First-principles data

hexagonal LaTeF (P-6m2, #187)
functional: PBEsol
computed band gap: 0.5 eV

hexagonal MnB2 (manganese diboride) (P6_3/mmc, #194)
functional: PBEsol
computed band gap: 0.0 eV
measured: MnB2 (P6/mmm): band gap 0 eV (a metal, no gap)